Computed values

## amorphous Si₃N₄ film surface with NH₂ and NH site densities of 4.3 and 4.3 nm⁻², respectively, reaction [C2H2N3]* + MoO2Cl2 → Cl* + [C2H2N3]MoO2Cl at a full inhibitor layer of 1,2,4-triazole (bound by triazole + NH2* → C2H2N3* + NH3; 3.4 per nm²), less one molecule per cell,, 1.16 nm² cell
optB88-vdW//r2SCAN+rVV10 results
remark: not checked against measurements; its edge-sharing tetrahedra may be unusually reactive; one patch of a glass that a learned potential made; the slab has a lower form
saddle-point energy relative to the isolated reactants: 1.27 eV
Ea from the adsorbed state: 2.70 eV
reaction energy with the products still adsorbed, referenced to the separated reactants: -0.42 eV
reaction energy from the separated reactants to the separated products: 0.43 eV